Boltzmann equation in the hybrid HSE06 predicts that Mg2Si5N8 (space group Cc, No. 9) (temperature: 600) has a mean lattice thermal conductivity at 600 K by the Boltzmann equation in HSE06 of 5.37 W/(m K), a lattice thermal conductivity in its worst direction at 600 K by the Boltzmann equation in HSE06 of 4.29 W/(m K), a ratio of the best direction's lattice thermal conductivity to the worst's at 600 K by the Boltzmann equation in HSE06 of 1.55, a mean width of the phonons, as a share of their frequency, at 600 K by the Boltzmann equation in HSE06 of 2.49 % and a share of the lattice thermal conductivity that is tunnelling between modes at 600 K by the Boltzmann equation in HSE06 of 23.76 %.
Boltzmann equation in the hybrid HSE06 predicts that chromium(II) orthosilicate (space group Fddd, No. 70) (temperature: 600) (remark: without scattering by spins) has a mean lattice thermal conductivity at 600 K by the Boltzmann equation in HSE06 of 6.79 W/(m K), a lattice thermal conductivity in its worst direction at 600 K by the Boltzmann equation in HSE06 of 3.06 W/(m K) and a ratio of the best direction's lattice thermal conductivity to the worst's at 600 K by the Boltzmann equation in HSE06 of 3.44.